{"compound": "SrSi2B2O8", "space_group": "Pnma", "method": "r²SCAN", "isochoric specific heat at 298 K [J/(g K)]": 0.631}
{"compound": "SrAuF6", "space_group": "P-1", "method": "r²SCAN", "isochoric specific heat at 298 K [J/(g K)]": 0.430}
{"compound": "Zn(NH3)CO3", "space_group": "Pna2_1", "method": "r²SCAN+rVV10", "isochoric specific heat at 298 K [J/(g K)]": 0.808}
{"compound": "Bi2TeO6", "space_group": "P21/c", "method": "r²SCAN", "isochoric specific heat at 298 K [J/(g K)]": 0.271}
{"compound": "half-Heusler VCoSn", "space_group": "F-43m", "method": "r²SCAN", "isochoric specific heat at 298 K [J/(g K)]": 0.299}
{"compound": "clinopyroxene NaScGe2O6", "method": "r²SCAN", "isochoric specific heat at 298 K [J/(g K)]": 0.598}
{"compound": "BaMgF4", "space_group": "Cmc2_1", "method": "r²SCAN", "isochoric specific heat at 298 K [J/(g K)]": 0.545}
{"compound": "SrYCuTe2Se", "space_group": "Cmcm", "method": "r²SCAN+rVV10", "isochoric specific heat at 298 K [J/(g K)]": 0.253}
{"compound": "Ca2SnS4", "space_group": "Cmmm", "method": "r²SCAN+rVV10", "isochoric specific heat at 298 K [J/(g K)]": 0.488}
{"compound": "Ba3SrMg2Si4O14", "space_group": "Cm", "method": "r²SCAN", "isochoric specific heat at 298 K [J/(g K)]": 0.478}
{"compound": "Ca2MgNpN4", "space_group": "I4/mmm", "method": "r²SCAN", "isochoric specific heat at 298 K [J/(g K)]": 0.403}
{"compound": "SrGeSeO6", "space_group": "P312", "method": "r²SCAN", "isochoric specific heat at 298 K [J/(g K)]": 0.474}
{"compound": "La3Cu3Sb4", "space_group": "I-43d", "method": "r²SCAN", "isochoric specific heat at 298 K [J/(g K)]": 0.221}
{"compound": "In2CrTeO8", "space_group": "Cmmm", "method": "r²SCAN", "isochoric specific heat at 298 K [J/(g K)]": 0.413}
{"compound": "Ca5N2Se2", "space_group": "C2/m", "method": "r²SCAN", "isochoric specific heat at 298 K [J/(g K)]": 0.525}
{"compound": "VFe4AlSi2", "space_group": "R-3m", "method": "r²SCAN", "isochoric specific heat at 298 K [J/(g K)]": 0.462}